Calculated properties

MgAgAu2 in I4/mmm | r2SCAN meta-GGA | electronic DOS at the Fermi energy: 0.26 per eV per atom
SrLaSi3 in Cmcm | r2SCAN meta-GGA | interband ε2 averaged over 800–2500 nm: 32
IrLa₂ in Pnma | r2SCAN meta-GGA | intensity reflection coefficient at 450 nm: 47 % | intensity reflection coefficient at 550 nm: 43 % | intensity reflection coefficient at 633 nm: 43 % | intensity reflection coefficient at 650 nm: 44 %
Sr3Zn2Sn3 in Cmcm | r2SCAN meta-GGA | average QTAIM charge of Sr: 1.33 e | average QTAIM charge of Zn: -0.29 e | average QTAIM charge of Sn: -1.14 e
SrThC₃N₆ in R3 | r2SCAN meta-GGA | atomic volume: 19 Å³ per atom
VScGe in P4/nmm | r2SCAN meta-GGA | Ge 4p orbital occupancy per atom: 3.4 | barycentre of the filled part of the Ge 4p band referenced to the Fermi energy: -2.83 eV
Li₄GeV₂SiO₁₀ in P4̄m2 | HSE06 hybrid DFT | calculated E_gap: 3.8 eV
Ni₁₂FeAs₃ in P4/mmm | r2SCAN meta-GGA | product of resistivity and electron mean free path along the least favourable axis: 17.1 ×10⁻¹⁶ Ω m² | spin polarization of the current: 76 %
rubidium hexafluorobismuthate in R3̄ | r2SCAN meta-GGA | F 2p orbital occupancy per atom: 5.6 | mean energy of the filled fluorine 2p states measured from the valence band edge: -0.91 eV
ZnKSbSe₃ in P2₁/m | r2SCAN+rVV10 | average QTAIM charge of K: 0.82 e | average QTAIM charge of Zn: 0.77 e | average QTAIM charge of Sb: 1.07 e | average QTAIM charge of Se: -0.89 e
VTaCu₆Se₈ in P4̄m2 | r2SCAN meta-GGA | electron DOS mass mde: 1.6 mₑ | effective density of states in the conduction band at room temperature: 5.2e+19 cm^-3 | gap to the next-higher conduction band: 0.03 eV | effective mass (holes): 0.80 mₑ | valence band DOS mass: 1.8 mₑ | effective density of states in the valence band at room temperature: 6e+19 cm^-3
CH6LiN5O5 in P21/c | r2SCAN+rVV10 | electron DOS mass mde: 30 mₑ | effective density of states in the conduction band at room temperature: 4.1e+21 cm^-3 | gap to the next-higher conduction band: 0.00 eV | effective mass (holes): 21 mₑ | valence band DOS mass: 20 mₑ | effective density of states in the valence band at room temperature: 2.2e+21 cm^-3